Formula & System & Functional & Remark & Binding energy of the Ir 4f7/2 photoemission line (zero at the Fermi level, calibrated using one measured line) [eV] & Ir 4f7/2 core-level shift with respect to the substrate line [eV] \\
\hline
bare Ir(111) surface & surface Ir atom (bonded to H and 9 Ir; level with the adsorbate-free surface's top heavy atom; one of 4 alike) beside reacted H2S (split into S (on Ir) and 2 × H (on Ir)), adsorbed at a surface density of 0.98 × 10¹⁴ per cm² & RPBE ΔSCF on r2SCAN+rVV10 geometries & other products may be lower & 60.36 & -0.45 \\